Simulation summary

## Al2Fe6N (P4/mmm)
DFT-r2SCAN results
magnetic moment per atom: 1.43 Bohr magnetons per atom

## Al4CoFe (P4/mmm)
DFT-HSE06 results
magnetic moment per atom: 0.17 Bohr magnetons per atom

## Al3Co2Fe2Si (P4mm), 2 + 2 superlattice
DFT-PBEsol results
magnetic moment per atom: 0.06 Bohr magnetons per atom

## Co5Ir5W2 (Pmmm), 1 + 1 superlattice
DFT-r2SCAN results
magnetic moment per atom: 0.44 Bohr magnetons per atom

## AlCo6Ga (P4/nmm), 2 + 2 superlattice
DFT-r2SCAN results
magnetic moment per atom: 1.21 Bohr magnetons per atom

## CrFe2Co (I-4m2)
DFT-PBEsol results
remark: doubtful
magnetic moment per atom: 0.27 Bohr magnetons per atom

## Ni6PdPt (P-6m2), 1 + 1 superlattice
DFT-PBEsol results
magnetic moment per atom: 0.58 Bohr magnetons per atom

## CdFe3 (Pm-3n)
DFT (LDA) results
magnetic moment per atom: 1.72 Bohr magnetons per atom

## MnPtS2Se2 (P2_1/m), 2 + 2 superlattice
r2SCAN+rVV10 results
magnetic moment per atom: 0.50 Bohr magnetons per atom

## MnNi3Pt4 (I4/mmm)
vdW-DF2 results
magnetic moment per atom: 0.63 Bohr magnetons per atom

## Co4CuFe3 (P4/mmm)
DFT-r2SCAN results
magnetic moment per atom: 1.92 Bohr magnetons per atom

## Heusler Co2FeGe (Fm-3m)
DFT-HSE06 results
magnetic moment per atom: 1.50 Bohr magnetons per atom
experiment: saturation moment per atom 1.43 μB (L2_1)

## AlCo2Cu2GaRu2 (P4mm), 2 + 2 superlattice
DFT-r2SCAN results
magnetic moment per atom: 0.55 Bohr magnetons per atom

## CuFePd2 (P4/mmm)
DFT-PBEsol results
magnetic moment per atom: 0.86 Bohr magnetons per atom

## Fe4Ni2AlGa (P-4m2), 1 + 1 superlattice
TPSS results
magnetic moment per atom: 1.20 Bohr magnetons per atom

## FeNi2Ta (P4/mmm)
DFT (LDA) results
magnetic moment per atom: 0.12 Bohr magnetons per atom

## AgRhCo (Pmm2)
DFT-r2SCAN results
magnetic moment per atom: 0.99 Bohr magnetons per atom

## CoFe2Ni4Pd (P4/mmm), 1 + 1 superlattice
WC results
magnetic moment per atom: 1.27 Bohr magnetons per atom

## TaTiCo2 (P4/mmm), 1 + 1 superlattice
WC results
magnetic moment per atom: 0.53 Bohr magnetons per atom

## FeMnP4W2 (P-3m1), 1 + 1 superlattice
WC results
magnetic moment per atom: 0.20 Bohr magnetons per atom

## CrMnP2 (Pmn2_1)
DFT-PBEsol results
magnetic moment per atom: 0.32 Bohr magnetons per atom

## AuCdCoTa (I-4m2)
DFT-r2SCAN results
magnetic moment per atom: 0.33 Bohr magnetons per atom

## Ga2Mn2Se5, 2D sheet
BEEF-vdW results
remark: not the ground state
magnetic moment per atom: 1.08 Bohr magnetons per atom

## Cu3NiPd2Pt2 (P4/mmm), 2 + 2 superlattice
DFT (LDA) results
magnetic moment per atom: 0.17 Bohr magnetons per atom

## HfPtCo2Ni2 (Imm2), 1 + 1 superlattice
DFT-r2SCAN results
magnetic moment per atom: 0.63 Bohr magnetons per atom

## CoInPdTi (P4/nmm)
DFT-PBEsol results
magnetic moment per atom: 0.12 Bohr magnetons per atom

## Ti4Cu3Ni3 (Cmmm), 1 + 1 superlattice
DFT-PBEsol results
magnetic moment per atom: 0.07 Bohr magnetons per atom

## Al2Cu4NbTi (P4/mmm), 1 + 1 superlattice
WC results
magnetic moment per atom: 0.08 Bohr magnetons per atom

## F2NpO2, 2D sheet
DFT-HSE06 results
magnetic moment per atom: 0.20 Bohr magnetons per atom

## AlCo4Fe2Ga (P4/mmm), 1 + 1 superlattice
AM05 results
magnetic moment per atom: 1.25 Bohr magnetons per atom

## AmI6La (P-3), 2 + 2 superlattice
DFT-HSE06 results
magnetic moment per atom: 0.75 Bohr magnetons per atom

## Fe7Hf2 (C2/m)
DFT-PBEsol results
magnetic moment per atom: 1.44 Bohr magnetons per atom